First-principles data

LAK gives wurtzite LiF in P63mc (at 6 GPa) an enthalpy relative to the rocksalt structure of 77.41 meV/atom.

MACE-MPA-0 (machine-learned potential) predicts that GeS in F-43m, #216 (under 2 GPa pressure) has an enthalpy relative to the rocksalt structure of 355.0 meV/atom.